Computed values

We ran r2SCAN on monoclinic ThFr2O3 (C2/m) and found that its shortest Th–O bond length is 2.36 angstrom and its shortest Fr–O bond length is 2.89 angstrom.

When hexagonal Y6Ca2RaO12 (P-6) is calculated with r2SCAN, the shortest Y–O bond length is 2.20 angstrom, the shortest Ca–O bond length is 2.47 angstrom and the shortest Ra–O bond length is 2.80 angstrom.

When orthorhombic NiNbTi (Fddd) is calculated with r2SCAN, the nearest-neighbour Ni–Ni distance is 2.42 angstrom, the shortest Ti–Ni bond length is 2.52 angstrom and the shortest Nb–Ni bond length is 2.65 angstrom.

We ran r2SCAN on orthorhombic SnScAgS3 (Pnma) and found that its shortest Ag–S bond length is 2.47 angstrom, its shortest Sn–S bond length is 2.56 angstrom and its shortest Sc–S bond length is 2.57 angstrom.

We ran r2SCAN on cubic AuRhTi6 (Pm-3) and found that its nearest-neighbour Ti–Ti distance is 2.50 angstrom, its shortest Ti–Rh bond length is 2.82 angstrom and its shortest Ti–Au bond length is 2.83 angstrom.

We ran r2SCAN on rhombohedral Mg3B7O13F (R3c) and found that its shortest B–O bond length is 1.37 angstrom, its shortest Mg–O bond length is 2.04 angstrom and its shortest Mg–F bond length is 2.09 angstrom.

When orthorhombic SnLa3As (Pnma) is calculated with r2SCAN+rVV10, the shortest La–As bond length is 2.93 angstrom and the shortest La–Sn bond length is 3.38 angstrom.

We ran r2SCAN+rVV10 on triclinic C7H13InO2 (P-1) and found that its shortest H–C bond length is 1.08 angstrom, its shortest C–O bond length is 1.26 angstrom and its shortest In–C bond length is 2.14 angstrom.

We ran r2SCAN on cubic Ga2MgCa (Fm-3m) and found that its shortest Ca–Ga bond length is 3.02 angstrom and its shortest Mg–Ga bond length is 3.02 angstrom.

When LaMgRu (Cmce) is calculated with r2SCAN, the shortest La–Ru bond length is 2.33 angstrom and the shortest Mg–Ru bond length is 2.76 angstrom.

When tetragonal NbRb2OF5 (I4mm) is calculated with r2SCAN, the shortest Nb–O bond length is 1.76 angstrom, the shortest Nb–F bond length is 1.95 angstrom and the shortest Rb–F bond length is 3.01 angstrom.

When cubic MgNd (Pm-3m) is calculated with r2SCAN, the shortest Nd–Mg bond length is 3.37 angstrom.

We ran r2SCAN+rVV10 on monoclinic ordered BI2Br (Pm) and found that its shortest B–Br bond length is 1.90 angstrom and its shortest B–I bond length is 2.12 angstrom.

When tetragonal Bi2Ba2O5 (P4/mmm) is calculated with r2SCAN, the shortest Bi–O bond length is 2.10 angstrom and the shortest Ba–O bond length is 2.94 angstrom.

When K2Pu2TiS6 (C2/m) is calculated with r2SCAN+rVV10, the shortest Ti–S bond length is 2.48 angstrom, the shortest Pu–S bond length is 2.75 angstrom and the shortest K–S bond length is 3.14 angstrom.

We ran r2SCAN+U on TlNpSnCl6 (P-31c) and found that its shortest Np–Cl bond length is 2.77 angstrom, its shortest Sn–Cl bond length is 2.84 angstrom and its shortest Tl–Cl bond length is 3.23 angstrom.

We ran r2SCAN on tetragonal InZn2Y2 (P4/mbm) and found that its nearest-neighbour Zn–Zn distance is 2.50 angstrom, its shortest Zn–In bond length is 2.85 angstrom and its shortest Y–Zn bond length is 3.02 angstrom.

When orthorhombic PtSrGe2 (Cmcm) is calculated with r2SCAN, the shortest Pt–Ge bond length is 2.48 angstrom and the shortest Sr–Ge bond length is 3.30 angstrom.

When hexagonal Ga3Mg6La2 (P-62m) is calculated with r2SCAN, the shortest Mg–Ga bond length is 2.69 angstrom and the shortest La–Mg bond length is 3.39 angstrom.

When Sc2MgAl5 (Amm2) is calculated with r2SCAN, the nearest-neighbour Al–Al distance is 2.81 angstrom, the shortest Mg–Al bond length is 2.85 angstrom and the shortest Sc–Al bond length is 2.90 angstrom.

We ran r2SCAN+rVV10 on triclinic CuS2Cl6 (P-1) and found that its shortest S–Cl bond length is 2.02 angstrom and its shortest Cu–Cl bond length is 2.25 angstrom.

When Li3TcH6 (Pnnm) is calculated with r2SCAN, the shortest Tc–H bond length is 1.77 angstrom and the shortest Li–H bond length is 1.80 angstrom.

When cubic Hf4Pd3SrO12 (Im-3) is calculated with r2SCAN, the shortest Pd–O bond length is 2.06 angstrom, the shortest Hf–O bond length is 2.09 angstrom and the shortest Sr–O bond length is 2.72 angstrom.

We ran r2SCAN on tetragonal SnGaZr4 (P4/mcc) and found that its nearest-neighbour Ga–Ga distance is 2.80 angstrom, its nearest-neighbour Sn–Sn distance is 2.80 angstrom and its shortest Zr–Ga bond length is 2.87 angstrom.